DFT results

compound	symmetry	case	theory	remark	result
InGa$_2$AsSb$_2$	Imm2, no. 44	+3% [001] uniaxial strain	PET-MAD-S 1.6 (machine-learned potential)	-	frequency of the lowest Γ-point optical mode (negative values denote imaginary frequencies) 50.78 cm^-1
Al$_7$P$_3$As$_2$Sb$_2$	R3m, no. 160	-	r²SCAN	doubtful	lattice thermal conductivity κ$_L$ along c at 300 K 15.04 W/mK
GaCuTiSc	P4mm, no. 99	-	HSE12	-	DOS near E$_F$ (about ±0.2 eV) 0.467 states/eV per atom; avg. Fermi velocity v$_F$ 3.434 10⁵ m/s
Cd3HgSb4As4	R3m	+4.5% biaxial strain in the (0001) plane	CHGNet 0.3.0 (machine-learned potential)	doubtful: it relaxed to a cell whose proportions differ from the given one's by over 8%	volume per atom 28.6 Å³ per atom
Nb3MoRu2	Cmmm	-	HISS	-	frequency of the lowest Γ-point optical mode (negative values denote imaginary frequencies) 130.0 cm^-1
Cr$_2$Sr$_2$OTe$_2$F$_2$	I4/mmm, no. 139	under 12 GPa pressure	PBEsol+SOC	-	DOS near E$_F$ (about ±0.2 eV) 0.433 states/eV per atom; maximum local spin moment 3.211 Bohr magnetons; maximum absolute local orbital moment 0.006 Bohr magnetons
MgGe$_2$Zn$_2$O$_5$	R3m, no. 160	-	r²SCAN	without LO-TO splitting	top zone-centre optical mode 637 cm^-1
MoCrLa$_2$O$_8$	C2, no. 5	+3% [001] uniaxial strain	HSE	-	magnetic moment per atom 0.17 μ_B/atom